Calculated properties

Compound  Space group  System  Method  Remark  Isotropic ¹⁷O hyperfine coupling a [MHz]  Axial ¹⁷O hyperfine coupling b (A∥ = a + 2b) [MHz]  Quadrupole coupling eQVzz/h of ¹⁷O [MHz]  Net spin on the atom (in its Voronoi cell) [electrons]
monoclinic HfO2  P21/c  Ti on Hf's site next to interstitial O, charge -1, spin 1/2, about C1 symmetry, nucleus: O with 2 O at 2.03 to 2.30 Å and 3 Hf at 2.12 to 2.32 Å, part of the defect and with the most spin  DD-PBE0 on HSE06 geometries  this charge is never the stable one  -54.9  -94.9  -8.50  0.583